Calculated properties

Crystal; Symmetry; Case; Functional; Remark; Result
NH3 adsorbed on Mo(110) precovered with 1.1 PhMe per nm²; -; periodic surface cell of 1.75 square nanometres; optB88-vdW//rev-vdW-DF2; "the same calculation in rev-vdW-DF2 missed its lab check on clean surfaces; the clean surface's cell may differ in width"; coverage-induced change in adsorption energy from the clean surface (positive if weaker) 0.17 eV
a-InGaO (In:Ga = 2:1); -; O atom (bonded to 2 In and 1 Ga at 1.84 to 2.13 Å), defect-free quenched configuration #3; DFT (r2SCAN); "such values missed their lab check; a learned potential made the glass"; "electric quadrupole coupling constant C_Q of the O-17 nucleus 3.03 MHz; electric field gradient asymmetry parameter 0.52"
third transition state (TS3) in the aqueous cleavage of the Si-Si bond of Si(SiH3)F2-SiH3, a cluster model of silicon, by OH⁻; -; "2 further explicit waters, etchant at 1 mol/L, associative path; at this point: H transfer"; B3LYP-D4/C-PCM; -; "length of the Si–Si bond to the leaving group 4.044 Å; unsigned wavenumber of the imaginary mode 727 cm⁻¹"
hydroxylated α-cristobalite SiO2(101) (4.9 OH/nm², single silanols); -; etch step (*O)3SiCl + HCl(g) + H2O(g) → (*O)2SiCl2 + *OH + H2O(g) (HCl breaking the Si-O back bond, with H2O as the proton's relay), lateral cell size: 1.63 nm²; r²SCAN+rVV10; -; "ZPE correction to ETS (referenced to the separated reactants) 0.16 eV; ZPE correction to the reaction energy (separated reactants → separated products) 0.12 eV"
adsorbed H2 on Al-terminated Al3Ti(110) carrying 11.4 pre-adsorbed Cl per nm²; -; periodic surface cell of 1.4 square nanometres; rev-vdW-DF2; "the surface itself rearranges; an adsorbed state may be short-lived; the layer has a lower arrangement that the search missed; may include a further rebuilding of the surface"; intra-adsorbate H–H bond length 0.75 Å
HfZrO4; Pc; Al on Zr's site next to Ta on Hf's site, an ordered alloy, in its lowest form at each charge; hybrid DFT (HSE06); not checked against measurements; "V_rel (q = -1, EF = VBM) -5.1 Å3; relaxation volume (charge state -1, electron reservoir at the CBM) -6.9 Å3"
gaseous Cu(acac)2; -; name: bis(acetylacetonato)copper; G0W0@ωB97X-D3(BJ)//ωB97X-D3(BJ); not checked against measurements; "binding energy of occupied level 43, counted from the highest, with levels of like energy grouped 16.2 eV; binding energy of occupied level 44, counted from the highest, with levels of like energy grouped 16.5 eV; binding energy of occupied level 45, counted from the highest, with levels of like energy grouped 16.7 eV; binding energy of occupied level 46, counted from the highest, with levels of like energy grouped 17.1 eV; binding energy of occupied level 47, counted from the highest, with levels of like energy grouped 18.2 eV; binding energy of occupied level 48, counted from the highest, with levels of like energy grouped 19.1 eV"
reaction Ru(CH2CHCH2)2(cod)* → Ru(CH2CHCH2)2* + cod* on Ru(0001) precovered with 7.5 O per nm²; -; 1.59 nm² cell, cod: 1,5-cyclooctadiene; rev-vdW-DF2; this method missed its lab check on clean surfaces' barriers; "forward barrier Ea,fwd, referenced to the adsorbed reactant 1.72 eV; ETS relative to the gas-phase reactant 0.22 eV"
structurally rearranged, initially clean (001) face of monoclinic HfO2 that has adsorbed 11.4 HBr molecules per square nanometer; -; removal of one surface atom as HfBr4(g), in-plane supercell area: 1.05 nm2; HSE06//r²SCAN+rVV10; "not checked against measurements; a rebuilt layer, which a real surface needn't reach; an upper bound"; energy cost of removal at the easiest site found, with any ligands abstracted from the surface 1.29 eV
one Zr atom filling a single Al vacancy 4.2 Å beneath the Al/Ni-terminated (110) facet of NiAl; -; -; RPBE on rescaled rev-vdW-DF2 geometries; the same calculation in rev-vdW-DF2 missed its lab check on pure metals; substitutional formation energy E_form (Zr supplied by solid zirconium, Al removed to solid aluminum) 0.99 eV
a-In–Ga–Zn–O with cation ratio In:Ga:Zn = 5:1:3; -; "Zn atom (bonded to 4 O; 3.49 Å from the defect) at an O vacancy holding one H (charge +1; as H on metal; the missing O was bonded to 1 In, 1 Ga and 1 Zn; nearest metals Ga at 1.7 Å, Zn at 1.8 Å, In at 2.3 Å, Zn at 3.4 Å and In at 3.5 Å)"; HSE06 on r²SCAN geometries; "such values missed their lab check; a learned potential made the glass"; nuclear quadrupole coupling constant C_Q of ⁶⁷Zn -23.7 MHz
a-InZnO (In:Zn = 5:1); -; O atom (bonded to 2 In and 2 Zn at 1.97 to 2.22 Å), defect-free quenched configuration #4; HSE06 on r²SCAN geometries; "such values missed their lab check; a learned potential made the glass"; electric quadrupole coupling constant C_Q of the O-17 nucleus 3.28 MHz
W adatom on Ir(110); -; -; transition-state theory on RPBE with PBEsol's prefactor; "the same calculation in r2SCAN+rVV10 missed its lab check on barriers; the prefactor is assumed, and may be tenfold off"; "site-exchange rate per path with a top-layer atom, 25 °C 0.096 s⁻¹; site-exchange rate per path with a top-layer atom, 100 °C 43 s⁻¹; site-exchange rate per path with a top-layer atom, 250 °C 45000 s⁻¹; site-exchange rate per path with a top-layer atom, 400 °C 2.1e+06 s⁻¹"
Si substituting for Al at the coincidence interface of Al-terminated θ-CuAl2(001) with Ti(0001); -; solute on the most open Al site, 1.08 nm² per solute atom, 3:15 surface-cell match, 15° rotation, Ti strain 0.1% and -3.6%; DFT (r2SCAN); "not checked against measurements; an idealized interface, with no sites tried inside the Ti; the partner has distorted; may depend strongly on the coverage; the host has moments that may be an artifact; the interface was relaxed in a higher electronic state; the solute relaxes over 1 Å off that site"; solute segregation energy, referenced to a substitutional site in bulk CuAl2 (negative values favour segregation) -0.60 eV
a free-standing (001) film of 4 cation layers cut from tetragonal (P42/nmc) ZrO2; -; indexed on a 3.6 × 3.6 × 5.2 Å cell, with 2 H2O taken up on each face per 26 Å² cell; one-shot HSE06 on r²SCAN+rVV10 orbitals and geometries; "not checked against measurements; it may have no barrier to the lower form; sensitive to the arrangement of H; only metastable; the k-mesh can miss a band edge"; "ionization energy averaged over both surfaces 6.06 eV; electron affinity E_vac − EC (avg. of both sides) 0.49 eV"
HCl on γ-TiAl(110), Al-terminated, precovered with Cl (11.0 nm⁻²); -; periodic surface cell of 1.37 square nanometres; r²SCAN+rVV10//rev-vdW-DF2; "the same calculation in rev-vdW-DF2 missed its lab check on clean surfaces; the surface itself rearranges; the layer rearranges into a lower form than its reference; may include a further rebuilding of the surface; the layer is metastable; the slab's lower magnetic state isn't used"; "adsorption energy, with more negative values meaning stronger binding -0.19 eV; coverage-induced change in adsorption energy from the clean surface (positive if weaker) 0.05 eV"